SnGaBO₄ [Pnma]
functional: r2SCAN meta-GGA
average electron effective mass: 0.79 m₀

Cs₂LiNF₆ [Fm3̄m], 6 GPa
functional: G0W0+BSE
electron–hole binding energy of the lowest direct excitonic state: 2.219 eV
energy of the lowest optically active exciton: 3.709 eV
refractive index at 589 nm including excitonic effects: 1.846

Ba₇Y₃S₂ [Cmmm]
functional: HSEsol
computed band gap: 0.0 eV

Mg3S2Se [P63mc]
functional: r2SCAN meta-GGA
density: 2.519 g/cm3
average nearest-neighbor distance: 2.467 Å
length of lattice vector a: 4.085 Å
c-axis length: 19.70 Å
⟨dNN⟩ (Mg site, 4-fold coordination): 2.490 Å

HfPt₂Se₄Te₂ [Cm]
functional: r2SCAN+rVV10
remark: doubtful: the gap is so narrow that the bands may be crossed or inverted
computed band gap: 0.1 eV

CoNiAg₆ [Cmmm]
functional: HSE06 hybrid DFT
remark: doubtful
spin polarization near EF: -7.56 %

In₂AgSb [Amm2], at the lattice parameters of In₂AuSb
functional: HSE12s
computed band gap: 0.0 eV

Y₄GeBiSe₂ [Imma]
functional: r2SCAN meta-GGA
length of lattice vector a: 8.407 Å
b-axis lattice constant: 8.442 Å
c-axis length: 11.92 Å
density: 6.241 g/cm3
average nearest-neighbor distance: 2.936 Å
minimum distance from Y to its nearest neighbors: 2.886 Å

Cr₄AgZnS₈ [F4̄3m]
functional: DFT (PBEsol)
magnetization M: 0.8 μ_B/atom

Pt5Sn2 [P4/mmm]
functional: MACE-MPA-0 (machine-learned potential)
elastic stiffness coefficient c44: 49.46 GPa
Poisson's ratio (Voigt–Reuss–Hill average): 0.367
longitudinal wave velocity of the polycrystalline aggregate: 3.709 km s⁻¹
transverse elastic wave velocity in the polycrystal: 1.698 km s⁻¹
Debye temperature from elastic constants: 217.3 K

MgZn₅Te₆ [P3m1]
functional: DFT (PBEsol)
remark: doubtful
ε(0): 11

SrCaN₄ [C2], 8 GPa
functional: HSE06 hybrid DFT
mean density of states in a window of roughly ±0.2 eV centred on EF: 0.363 states/eV per atom